Calculated properties

Sr2TiGeO6 in Fm-3m was studied in r2SCAN (remark: without LO-TO splitting), where its ω_max(Γ) equals 827 cm⁻¹.

monoclinic AuNiPd₂Si₄ in Pm, monoclinic was studied in MACE-MPA-0 (machine-learned potential) (remark: without LO-TO splitting), where its ω_max(Γ) equals 347 cm⁻¹.

monoclinic NbO₈V₂W in P2/m, monoclinic was studied in MACE-MPA-0 (machine-learned potential) (remark: doubtful: it relaxed to a cell whose proportions differ from the given one's by over 8%; without LO-TO splitting), where its ω_max(Γ) equals 776 cm⁻¹.

hexagonal AsPdRe in P-62m, hexagonal was studied in MACE-MPA-0 (machine-learned potential) (remark: doubtful: it relaxed to a cell whose proportions differ from the given one's by over 8%; without LO-TO splitting), where its ω_max(Γ) equals 233 cm⁻¹.

Within PET-MAD-S 1.6 (machine-learned potential), VZrTi2Si8 in Amm2 (remark: without LO-TO splitting) is found to have an ω_max(Γ) of 477 cm⁻¹.

Within r2SCAN, CsCl-type RuSc (+3% uniaxial strain parallel to [110]) (remark: without LO-TO splitting) is found to have an ω_max(Γ) of 219 cm⁻¹.

double perovskite La₂MgO₆Zr was studied in MACE-MPA-0 (machine-learned potential) (remark: without LO-TO splitting), where its ω_max(Γ) equals 641 cm⁻¹.

Within PBE, niccolite (nickel arsenide) (-0.8% biaxial strain parallel to (0001)) (remark: without LO-TO splitting) is found to have an ω_max(Γ) of 266 cm⁻¹.

Within PET-OMat-S (machine-learned potential), chalcopyrite zinc tin arsenide (at 1.5 GPa) (remark: without LO-TO splitting) is found to have an ω_max(Γ) of 236 cm⁻¹.

Within PBE, monoclinic AlHgInSe₂Te₂ in C2, monoclinic (remark: without LO-TO splitting) is found to have an ω_max(Γ) of 324 cm⁻¹.

Within SevenNet-0 (machine-learned potential), HfSiC2 in P3m1 (remark: without LO-TO splitting) is found to have an ω_max(Γ) of 807 cm⁻¹.

cubic InPtSn in F-43m, cubic was studied in PBEsol (remark: without LO-TO splitting), where its ω_max(Γ) equals 138 cm⁻¹.

Within PBEsol, orthorhombic F₂H₂SrZn in Cmmm, orthorhombic (remark: without LO-TO splitting) is found to have an ω_max(Γ) of 1274 cm⁻¹.

Within PBEsol+U, cubic niobium iron antimonide (NbFeSb) in F-43m, cubic (+6.75% shear, axes [001] and [110]) (remark: without LO-TO splitting) is found to have an ω_max(Γ) of 283 cm⁻¹.

Within PET-MAD-S 1.6 (machine-learned potential), La2Pd2Pb in P4/mbm (remark: without LO-TO splitting) is found to have an ω_max(Γ) of 138 cm⁻¹.

Within PBEsol, tetragonal CdO₃Zn₂ in I-4m2, tetragonal (-0.75% biaxial strain parallel to (001)) (remark: without LO-TO splitting) is found to have an ω_max(Γ) of 518 cm⁻¹.